Computed values

We ran r2SCAN+rVV10 on ZnO(10-10)-supported Pd_5 (clean surface, wurtzite phase) (putative global minimum, unreacted with the surface) (remark: this method missed its lab check; this method wrongly makes the bulk metal magnetic) and found that its energy per metal atom referenced to the bulk phase of the metal is 1.32 eV.

When a 2-atom Ir cluster on bare C54 TiSi2, (001) face (lowest-energy motif found, surface reactions not excluded) is calculated with PBEsol (remark: the same calculation in r2SCAN+rVV10 missed its lab check; it reacts with the surface, and a lower structure may well be missing; the thin slab distorts; the surface is metastable, as it has a lower form), the energy per metal atom referenced to the bulk phase of the metal is -1.48 eV.

When a 6-atom Cu cluster on bare Ge(100), with buckled dimers (p(2×2)) (lowest form found, unreacted with the surface) is calculated with rev-vdW-DF2 (remark: the same calculation in r2SCAN+rVV10 missed its lab check; an atom lies within the surface; rests on an intact structure that is metastable against reacting with the surface), the energy per metal atom referenced to the bulk phase of the metal is 0.59 eV and the cluster binding energy per atom with respect to atoms in vacuum (> 0 if bound) is 3.01 eV.

We ran PBEsol on Ti_4 on clean GaN(10-10) (putative global minimum, unreacted with the surface) (remark: the same calculation in r2SCAN+rVV10 missed its lab check; rests on an intact structure that is metastable against reacting with the surface; the flat form isn't level) and found that its energy per metal atom referenced to the bulk phase of the metal is 0.71 eV and its cluster binding energy per atom with respect to atoms in vacuum (> 0 if bound) is 5.11 eV.

We ran r2SCAN+rVV10 on supported Pd_3 on the bare CoSi2(111) surface terminated by the Si-Co-Si trilayer (putative global minimum, unreacted with the surface) (remark: this method missed its lab check; this method wrongly makes the bulk metal magnetic) and found that its energy per metal atom referenced to the bulk phase of the metal is -0.34 eV.

When a cluster of 6 Zn atoms on the clean β-Si3N4(0001) surface (putative global minimum, unreacted with the surface) is calculated with PBEsol (remark: the same calculation in r2SCAN+rVV10 missed its lab check; a cluster changed between flat and heaped in this method; the surface is metastable, as it has a lower form; the flat form isn't level), the energy per metal atom referenced to the bulk phase of the metal is -0.32 eV, the cluster binding energy per atom with respect to atoms in vacuum (> 0 if bound) is 1.90 eV, the fragmentation energy, N → 4 + 2 atoms, both fragments adsorbed is 0.55 eV and the fragmentation energy, N → 3 + 3 atoms, both fragments adsorbed is -1.72 eV.

We ran PBEsol on a 5-atom Re cluster on monolayer WS2 (lowest form found, unreacted with the surface) (remark: the same calculation in r2SCAN+rVV10 missed its lab check) and found that its energy per metal atom referenced to the bulk phase of the metal is 3.46 eV and its cluster binding energy per atom with respect to atoms in vacuum (> 0 if bound) is 5.32 eV.

We ran RPBE on Pd_3 on clean TiC(100) (putative global minimum, unreacted with the surface) (remark: the same calculation in r2SCAN+rVV10 missed its lab check; this method wrongly makes the bulk metal magnetic) and found that its energy per metal atom referenced to the bulk phase of the metal is 0.32 eV.

We ran PBEsol on a 4-atom Mg cluster on bare monoclinic HfO2(-111) (lowest form found, unreacted with the surface) (remark: the same calculation in r2SCAN+rVV10 missed its lab check; the flat form isn't level) and found that its energy per metal atom referenced to the bulk phase of the metal is 0.60 eV, its cluster binding energy per atom with respect to atoms in vacuum (> 0 if bound) is 1.12 eV and its fragmentation energy, N → 2 + 2 atoms, both fragments adsorbed is 0.94 eV.

We ran PBEsol on a 3-atom Nb cluster on a free monolayer of MoS2, with one top S in 16 missing (lowest form found, unreacted with the surface) (remark: the same calculation in r2SCAN+rVV10 missed its lab check; rests on an intact structure that is metastable against reacting with the surface; the flat form isn't level) and found that its energy per metal atom referenced to the bulk phase of the metal is 2.00 eV.

When a 3-atom Nb cluster on α-cristobalite SiO2(101) with 2.4 OSiMe3 and 2.4 OH per nm² (lowest form found, unreacted with the surface) is calculated with rev-vdW-DF2 (remark: the same calculation in r2SCAN+rVV10 missed its lab check; may include a change of the surface itself; an atom lies within the surface; rests on an intact structure that is metastable against reacting with the surface), the energy per metal atom referenced to the bulk phase of the metal is 3.60 eV.

When an adsorbed Pd 2-mer on O-modified W(110) (2×1 adlayer, θ = 1/2, threefold-coordinated sites) (putative global minimum, unreacted with the surface) is calculated with RPBE (remark: the same calculation in r2SCAN+rVV10 missed its lab check; this method wrongly makes the bulk metal magnetic), the energy per metal atom referenced to the bulk phase of the metal is -0.02 eV.